DFT results

A neutral Au antisite on the Pd site (AuPd) in Mn2PdAu3 (Cmmm, No. 65) (36-atom cell) was studied in r2SCAN+rVV10, where its density of states within about 0.4 eV of the Fermi level equals 0.380 states/eV per atom, its net spin moment of the cell equals 0.000 μB and its largest spin moment on one atom equals 4.374 μB. A F atom occupying an O lattice site (FO) (site 2 of 4) in WTi2IrO8 (Cmm2, No. 35) (3.12% F) was studied in DFT-PBEsol (remark: doubtful: the cell isn't fully relaxed), where its density of states within about 0.4 eV of the Fermi level equals 0.269 states/eV per atom. Within SCAN+rVV10, Ti2NbIn (P4/mmm, No. 123) is found to have a density of states within about 0.4 eV of the Fermi level of 1.016 states/eV per atom. Within DFT (LDA), a Pb atom occupying a Ge lattice site (PbGe) in Ti2Ge (I4/mmm, No. 139) (1 in 10) is found to have a density of states within about 0.4 eV of the Fermi level of 0.983 states/eV per atom. In substituting for Al in Co2Al2Si (P-3m1) (1 in 12) was studied in DFT (LDA), where its density of states within about 0.4 eV of the Fermi level equals 0.588 states/eV per atom. Within hybrid DFT (HSE06), Ag2TeSe4 (Pbam, No. 55) is found to have a density of states within about 0.4 eV of the Fermi level of 0.318 states/eV per atom. Within DFT (r2SCAN), a neutral C vacancy (site 4 of 6) in GeSi6C6Sn (Cm) (28-atom cell) is found to have a density of states within about 0.4 eV of the Fermi level of 0.104 states/eV per atom. Within HSE12, a neutral Ti-on-Hf antisite in HfTiInAl (P4mm) (32-atom cell) is found to have a density of states within about 0.4 eV of the Fermi level of 0.471 states/eV per atom. Sn4BiAs2 (C2/m) was studied in hybrid DFT (HSE06), where its density of states within about 0.4 eV of the Fermi level equals 0.324 states/eV per atom. Within hybrid DFT (HSE06), MgNi5P2 (Immm, No. 71) is found to have a density of states within about 0.4 eV of the Fermi level of 0.366 states/eV per atom. Co substituting for Pd (4-fold site) in Y2Pd3RhGe4 (C222) (1 in 9) was studied in DFT (r2SCAN), where its density of states within about 0.4 eV of the Fermi level equals 0.472 states/eV per atom. Within r2SCAN+SOC, a Ca atom occupying a Li lattice site (CaLi) in LiWF6 (Fm-3m, No. 225) (1 in 4) (remark: doubtful: the average over energy may be far from the value at the Fermi level itself, and can even change the other way) is found to have a density of states within about 0.4 eV of the Fermi level of 0.684 states/eV per atom. Within HSE12s, a neutral N vacancy in Hf4BN3 (Pm-3m) (32-atom cell) is found to have a density of states within about 0.4 eV of the Fermi level of 0.228 states/eV per atom. Within DFT-PBEsol, a neutral O-site vacancy (VO) (site 3 of 4) in TiHf2NbO8 (P1, No. 1) (36-atom cell) is found to have a density of states within about 0.4 eV of the Fermi level of 0.387 states/eV per atom, a spin polarisation near the Fermi level of 27.96 %, a net spin moment of the cell of 2.298 μB and a largest spin moment on one atom of 0.510 μB. A neutral In-site vacancy (VIn) in cubic Sc3In (32-atom cell) was studied in WC, where its density of states within about 0.4 eV of the Fermi level equals 1.570 states/eV per atom. Within DFT (r2SCAN), a neutral Au-on-Ni antisite in ScNi2Au (P4/mmm) (32-atom cell) is found to have a density of states within about 0.4 eV of the Fermi level of 0.431 states/eV per atom. A neutral Cu-site vacancy (VCu) in Ag2CuSn (P4/mmm, No. 123) (32-atom cell) was studied in DFT-PBEsol, where its density of states within about 0.4 eV of the Fermi level equals 0.309 states/eV per atom. A neutral Pt vacancy (13-fold site) in SrCaPt8B2 (P-31m) (36-atom cell) was studied in DFT (r2SCAN), where its density of states within about 0.4 eV of the Fermi level equals 0.439 states/eV per atom. Within DFT (r2SCAN), a neutral interstitial O atom (O_i) in Pt3Pd3Zn (P63/m, No. 176) (28-atom cell) is found to have a density of states within about 0.4 eV of the Fermi level of 1.096 states/eV per atom. A Ga atom occupying a Sn lattice site (GaSn) (next to 1 Ge and 3 Sn) in Sn5Ge7 (P3, No. 143) (1 in 15) was studied in DFT-PBEsol, where its density of states within about 0.4 eV of the Fermi level equals 0.142 states/eV per atom. A Ge atom occupying a Si lattice site (GeSi) (site 2 of 3) in Fe11Si5 (Pm-3m, No. 221) (1 in 10) was studied in hybrid DFT (HSE06), where its density of states within about 0.4 eV of the Fermi level equals 0.418 states/eV per atom, its net spin moment of the cell equals 49.74 μB and its largest spin moment on one atom equals 2.952 μB. Within DFT (r2SCAN), La8RhGe5 (I-4, No. 82) is found to have a density of states within about 0.4 eV of the Fermi level of 0.484 states/eV per atom. Within hybrid DFT (HSE06), a nanosheet of PtTa2Se6 is found to have a density of states within about 0.4 eV of the Fermi level of 0.133 states/eV per atom. Within revTPSS, a Sb atom occupying an As lattice site (SbAs) (next to 1 As and 3 Re) in Re3As7 (Im-3m, No. 229) (1 in 28) is found to have a density of states within about 0.4 eV of the Fermi level of 0.475 states/eV per atom.